{"compound": "TaNb3C4", "space_group": "Pm-3m", "method": "SCAN+rVV10", "E_form [eV atom⁻¹]": -0.64}